Calculated properties

Hf1 La2 Se5 (Pnma, #62) by DFT-HSE06 => theoretical minimum direct energy gap 1.43 eV, theoretical SOC-corrected band gap 1.31 eV